Calculated properties

At the transition-state theory on optB88-vdW//r²SCAN+rVV10 level, the reaction [C4H10N]* + HfCl4 → Cl* + [C4H10N]HfCl3 at a full inhibitor layer of butylamine (bound by BuNH2 → C4H10N* + ½ H2; 6.1 per nm²), less one molecule per cell, on Cu(111) (clean surface) (1.48 nm² supercell, gas pressure 10 Pa) (remark: not checked against measurements; from a constrained structure, not a true saddle; the top may be a constrained point on the way into the layer; with estimated vibrations) shows a kB T² d ln k/dT for the reaction from the adsorbed state at 250 °C of 1.08 eV, a log10 of the first-order rate constant for reaction of the adsorbed species, in s⁻¹, at 250 °C of 2.4, a log10(k_rev/s⁻¹) at 250 °C of -2.6 and a log10 of the reaction probability at 250 °C of -8.8. At the r²SCAN+rVV10//rev-vdW-DF2 level, the reaction Al(MeCp)I2* → AlI2* + (MeCp)* on Al/Sc-terminated Al3Sc(111) (remark: this method puts whole depositions too far uphill) shows a reaction energy relative to isolated adsorbed species, without coadsorbate interactions of -0.33 eV. According to HSE06, diffusion of the Al interstitial or interstitialcy along the Σ13 (510)[001] symmetric tilt grain boundary in diamond-cubic Si (charge +1) (remark: not checked against measurements; no finite-size charge correction) has a migration barrier along [001] of 1.57 eV and a migration barrier along [1-50] of 1.46 eV. At the LAK on r²SCAN geometries level, a Zn atom (bonded to 4 O; 3.72 Å from the defect) at an O vacancy holding one H (charge -1; as H on metal; the missing O was bonded to 2 Ga and 2 Zn; nearest metals Ga at 1.1 Å, Ga at 1.7 Å, Zn at 2.5 Å, Ga at 3.2 Å and Zn at 3.4 Å) in non-crystalline Ga-Zn oxide of metal composition Ga:Zn = 2:1 (remark: such values missed their lab check; a learned potential made the glass; metals trap two of the electrons, and in HSE06 such forms are almost never as stable as charge +1; includes a lasting rearrangement of the glass) shows a QCC C_Q for Zn-67 of -24.2 MHz. According to HSE06, an Y dopant on a Si site (YSi) in α-quartz SiO2 (charge +1, spin 1, about C1 symmetry, nucleus: O with 1 Si at 1.59 Å and 1 Y at 2.06 Å, 2.59 Å from the atom with the most spin) (remark: a lower, rearranged state exists) has a ¹⁷O isotropic hyperfine coupling constant of -18.7 MHz, a ¹⁷O dipolar hyperfine coupling T (A∥ = a_iso + 2T) of -4.16 MHz, an e²qQ/h for ¹⁷O of -2.60 MHz, a nuclear quadrupole coupling asymmetry η of 0.33, a spin-up minus spin-down electron count in the atom's Voronoi cell of 0.051 electrons and a local s-channel spin population (PAW-sphere projection) of 0.005 electrons. According to HSE06 + Boltzmann transport with a constant relaxation time, half-Heusler MgCuSb (space group F-43m) (relaxed using the r2SCAN functional) (remark: the same calculation in r2SCAN missed its lab check on Hall coefficients for a constant mean free path) has an ordinary RH (295 K, B → 0) of 6.70 ×10⁻¹⁰ m³/C. According to DD-RSH-CAM, interstitial Si (Si_i) in cubic diamond (C) (remark: a lower state may be missing; a charge may not be stable; this method missed its lab check) has a maximum stable charge state, q_max of 2 e and a lowest thermodynamically stable charge state of -2 e. According to r²SCAN+rVV10, the reaction SiH3* → SiH2* + H* (decomposition of an adsorbed fragment; the group's H moves to a surface Si atom that is three or more bonds from its site, and its Si atom bonds to a surface Si atom that is two bonds from its site) at the two atoms of one dimer (Ge-SiH3 and Ge-H) on otherwise clean Si(001)-(2×1) surface (A = 2.36 nm² per surface cell) (remark: a bare dimer is flat rather than buckled in some state) has a H-Si bond length of the newly formed bond in the product of 1.49 Å and a Si-Si bond length of the newly formed bond in the product of 2.40 Å. According to r²SCAN+rVV10//rev-vdW-DF2, the H-transfer step from adsorbed CH4 to the Pt(111) surface, CH4* → CH3* + H* (remark: not checked against measurements) has a reaction energy relative to isolated adsorbed species, without coadsorbate interactions of -0.29 eV. According to optB88-vdW//rev-vdW-DF2, RuCl2(CO) on O-precovered Ru(0001) (9.8 O/nm²) (in-plane cell area 1.02 nm²) (remark: the same calculation in rev-vdW-DF2 missed its lab check on clean surfaces; the layer rearranges into a higher form than its reference, and a lower one may exist) has a formation energy w.r.t. Ru(s) + CH4(g) + H2O(g) + HCl(g) + H2(g) of 0.80 eV. At the ωB97X-D3(BJ) level, gaseous V(NH2) (name: amidovanadium) shows a harmonic frequency ω_1 (of 6 modes, lowest first) of 469 1/cm, a harmonic frequency ω_2 (of 6 modes, lowest first) of 507 1/cm, a harmonic frequency ω_3 (of 6 modes, lowest first) of 664 1/cm, a harmonic frequency ω_4 (of 6 modes, lowest first) of 1564 1/cm, a harmonic frequency ω_5 (of 6 modes, lowest first) of 3544 1/cm and a harmonic frequency ω_6 (of 6 modes, lowest first) of 3632 1/cm. According to RPBE, substitutional P at the Ir site of the Σ5 (310)[001] symmetric tilt grain boundary in CsCl-type IrAl (Γ = 1/0.85 atoms/nm²) (remark: not checked against measurements) has a Rice-Wang change in work of separation per solute atom, solute at its most stable site on either fracture surface (negative if embrittling) of -1.63 eV. At the PBE0-D3(BJ) level, gaseous BBr3(NH3) shows an interatomic distance between the central boron atom and the bromine atom of the ligand of 1.992 Å, an interatomic distance between the central boron atom and the nitrogen atom of the ligand of 1.600 Å, an IAO charge on the central B of 0.01 e and a Q_Bader of the central B of 1.67 e. At the ωB97X-D3(BJ) level, gaseous BMe(OtBu)⁺ (singlet, cation of: (tert-butoxo)(methyl)boron) shows a B–C distance (center to ligand) of 1.512 Å, an internuclear separation R(B–O) of 1.219 Å and a θ_C-B-O of 180 degrees. According to r²SCAN+rVV10, the reaction Br* + H* → HBr(g) (recombinative desorption) at two neighbouring atoms of a step's edge (Si-Br and Si-H) on otherwise hydrogen-terminated 4H-SiC(000-1) surface with steps one bilayer high (A = 2.62 nm² per surface cell) (remark: not checked against measurements; a structure isn't fully relaxed; its electronic state is in doubt) has a reaction energy with products at infinite separation of 4.11 eV and a product desorption energy of 0.25 eV. According to scalar-relativistic r²SCAN, a free pair of neutral krypton and mercury atoms (lowest state identified, spin-unrestricted SCF) has an expectation value of the total spin-squared operator S² at r = 2.4 Å of 0.00, an expectation value of the total spin-squared operator S² at r = 2.6 Å of 0.00, an expectation value of the total spin-squared operator S² at r = 2.8 Å of 0.00, an expectation value of the total spin-squared operator S² at r = 3 Å of 0.00, an expectation value of the total spin-squared operator S² at r = 3.25 Å of 0.00 and an expectation value of the total spin-squared operator S² at r = 3.5 Å of 0.00.